When Ag2Zn2TeO6 [C2/m] is calculated with LDA, the reciprocal of the direction-averaged inverse hole effective mass is 1.632 mₑ.